First-principles data

We ran r2SCAN-D4/SMD//B3LYP-D4 on the aqueous cleavage of the Si-O bond of Si(CH3)2-O in the ring Si(CH3)2O(SiH2O) (a cluster model of a low-k organosilicate) by H3PO4 (3 further explicit waters, etchant at 1 mol/L, associative path) (remark: this method missed its lab check; the change with temperature is unreliable) and found that its base-10 logarithm of the per-bond Eyring rate in s⁻¹ at 80 °C and an etchant concentration of 1 mol L⁻¹ is 3.9 and its base-10 logarithm of the per-bond Eyring rate in s⁻¹ at 160 °C and an etchant concentration of 1 mol L⁻¹ is 3.8.